Calculated properties

At the SCAN level, Sr4MoWCr2O12 (I4/mmm) (remark: not the ground state; doubtful: the cell and its end members may not have kept one structure) shows an energy of mixing from Sr2MoCrO6 and Sr2WCrO6 in the P4/mmm structure of -9.160 meV/atom.